Computed values

Compound, Space group, Theory, Result
LiMgPdAgSb2, Pmm2, "r2SCAN+rVV10, from the optical spectrum", plasma energy of the free electrons 5.54 eV
As2HgSr2, Cmc2_1, r2SCAN+rVV10, net moment 0.00 μB per atom
Na3TaNb2O6, P-6m2, r2SCAN, energy of formation -2.45 eV per atom
F3O5PbTa2Tl, P2_1/c, r2SCAN, volume 15.2 Å³ per atom